rev-vdW-DF2 predicts that the (110) surface plane of MoMnFeAl (space group F-43m, cubic) (film thickness 8.2 Å) has a calculated energy gap of 0.0 eV.

r²SCAN gives the (100) surface plane of BeZn2Te3 (space group Imm2, orthorhombic) (film thickness 4.2 Å) an E_surf of 0.3 J m⁻².

GGA-PBEsol gives ScBN2 (space group C2/m, monoclinic) an electronic DOS in a window of about ±0.2 eV centered on the Fermi energy of 0.122 states/eV per atom.

HSE06+D3 gives a sheet of ordered In0.25Ga0.75Se (space group P2/m, monoclinic) (1 monolayer) (remark: doubtful) an EA of 3.8 eV.

MACE-MPA-0 (machine-learned potential) predicts that Ba2MnO3 (space group C2/c, monoclinic) (remark: not the ground state) has a bulk modulus B0 of 61 GPa.

DFT-LDA predicts that Pd_{Ge} (q = 0) in Sr2Pd3Ge (space group R-3m, rhombohedral) (24-atom supercell, referenced to the pure elements) (remark: doubtful: it includes the strain energy of another functional's geometry) has an E_form of 0.2 eV.

GGA-PBEsol gives the (11-20) surface plane of Sc4SnC2Se (space group P-6m2, hexagonal) (film thickness 3.4 Å) (remark: doubtful) an electronic DOS in a window of about ±0.2 eV centered on the Fermi energy of 0.072 states/eV per atom.

TASK gives LiYPo2 (space group R-3m) an electron effective mass m* of 0.43 m_e.

GGA-PBEsol gives ordered Sr2PtCd3Al0.5Ga3.5 (space group I-42m, tetragonal) (remark: doubtful: the cell and its end members may not have kept one structure) an energy relative to the composition-weighted average of Sr2PtCd3Ga4 and Sr2PtCd3Al4 in their P-4m2 forms of 3.654 meV atom⁻¹.

vdW-DF2 gives Ir substituting for Sn (site 1 of 2) in SnS2 (space group R-3m) (1 in 12) a M_tot per cell of 1 μB and a maximum local spin moment of 0.286 μB.

MS0 gives ZrAuGa (space group F-43m, cubic) (remark: doubtful: it includes the strain energy of another functional's geometry) a formation energy from the elements of -0.8 eV/atom.

CHGNet 0.3.0+D3(BJ) (machine-learned potential) gives the (11-20) surface plane of RbLaS2 (space group R-3m, rhombohedral) (film thickness 6.4 Å) an E_surf of 0.7 J m⁻².

r²SCAN gives RhNi3Pt (space group Cm) a volume of 12 Å³ per atom.

MACE-MPA-0 (machine-learned potential) predicts that Ba3SiO (space group I4/mcm) has a formation energy from the elements of -1.2 eV/atom.

r²SCAN+SOC gives RhCuSe4 (space group P2/m) (remark: doubtful: it includes the strain energy of another functional's geometry) a formation energy from the elements of -0.3 eV/atom.

DFT-LDA predicts that MnPd4Al5 (space group P4/mmm, tetragonal) has a net spin moment of 0.1 μ_B/atom.